Q: What does DFT-PBEsol give for MnWFeB2 [Cmmm]?
A: The calculated energy gap is 0.00 eV.